diamond cubic Si [No. 227], O–C defect pair (Oᵢ–Cᵢ), net spin 1 μB at charge +1 and 0 μB at charge 0 by DD-r2SCAN (remark: such values missed their lab check) -> Franck–Condon shift d_FC in charge state +1, from the geometry of charge state 0 0.10 eV, mean number of phonons emitted (Huang–Rhys factor) on relaxing in charge state +1 from the charge 0 geometry 2.6, effective phonon energy at charge +1, +1/0 configuration coordinate 37 meV, Franck–Condon shift d_FC in charge state 0, from the geometry of charge state +1 0.10 eV, mean number of phonons emitted (Huang–Rhys factor) on relaxing in charge state 0 from the charge +1 geometry 2.6, effective phonon energy at charge 0, +1/0 configuration coordinate 38 meV
monoclinic As₂Se₃, Hf incorporated on the As sublattice (Hf_As), on the 4e site with 3 Se neighbours at a mean 2.42 Å by HSE (remark: a charge may not be stable; unreliable, as a larger cell changes the relaxation energy greatly; this method missed its lab check on levels) -> E_rel (h⁺ capture at q = 0) 0.59 eV, mean phonon energy E_ph for capture of a hole by the 0 charge state 12 meV
wurtzite GaN, Ge incorporated on the N sublattice (Ge_N), net spin 2 μB at charge +3 and 3 μB at charge +2 by HSE (remark: one charge is never the lowest (negative U); the same atoms are lower as another defect; the spin is unsure; a lower electronic state was found; such values missed their lab check) -> Franck–Condon shift d_FC in charge state +3, from the geometry of charge state +2 0.77 eV, Franck–Condon shift d_FC in charge state +2, from the geometry of charge state +3 2.40 eV
beta-Si₃N₄, N self-interstitial (Nᵢ), net spin 0 μB at charge -1 and 1 μB at charge -2, in a metastable form at charge -1 by HSE (remark: one charge is never the lowest (negative U); such values missed their lab check) -> Franck–Condon shift d_FC in charge state -1, from the geometry of charge state -2 2.23 eV, mean number of phonons emitted (Huang–Rhys factor) on relaxing in charge state -1 from the charge -2 geometry 29, effective phonon energy at charge -1, -1/-2 configuration coordinate 74 meV, effective phonon energy at charge -2, -1/-2 configuration coordinate 72 meV, emission FWHM at 0 K for hole capture in charge state -2 0.72 eV